We ran DFT-r2SCAN on NbRuAs (space group No. 216) and found that its E_form is -0.60 eV atom⁻¹.
When BaPd (space group No. 221) is calculated with DFT-r2SCAN, the E_form is -0.51 eV atom⁻¹.
When Sr6Mg7H26 (space group C2/m) is calculated with DFT-r2SCAN, the E_form is -0.47 eV atom⁻¹.
We ran DFT-r2SCAN on ordered Ba₀.₅Sr₀.₅Pd (space group No. 225) and found that its E_form is -0.50 eV atom⁻¹.